Formula & Symmetry & System & Method & Remark & Result \\
\hline
LaO6TaTi & #149 & - & r2SCAN meta-GGA & without LO-TO splitting & maximum zone-center phonon frequency (no LO-TO splitting) 757 cm-1 \\
AgBI4 & #82 & temperature: 300, bands: hse06, carriers: holes, doping: 19 & r2SCAN's bands fitted to HSE06's (with spin-orbit coupling) & - & HSE06 band gap of the underlying bands, including spin–orbit coupling 3.45 eV \\
BBeZr & #109 & - & DFT (PBEsol) & - & Allen–Dynes logarithmic average frequency 35.2 meV; clean-limit London penetration depth 51 nm; clean-limit coherence length 286 nm; spread of SC gap Δ(k) over the FS 22 %; λ⟨ω²⟩ 992 meV² \\
BiCs2I6Tl & #148 & - & r2SCAN+rVV10 & - & net spin moment 0.0 μB/atom \\
ClS4Sb3 & #4 & - & r2SCAN meta-GGA & - & high-frequency dielectric constant ε∞ 9.37 \\
Ni6Se2Sn & #107 & - & r2SCAN meta-GGA & - & calculated bandgap energy 0.0 eV \\
La3Li2O6 & #69 & - & r2SCAN meta-GGA & the magnetic order is undecided & net spin moment 0.0 μB/atom \\
B3BeLaO7 & #7 & - & DFT (PBEsol) & - & calculated minimum direct band gap 4.61 eV \\